With r²SCAN, we obtain for the Bi–Zn antisite pair in triclinic BiZn$_2$VO$_6$ (No. 2) (charge: 0) a defect formation energy E$_{form}$ of a closely spaced antisite pair of 1.51 eV.
With r²SCAN, we obtain for the (001) facet of tetragonal LaRhAsN (No. 129) (terminated by As over 2 Rh) a work function Φ of 4.54 eV.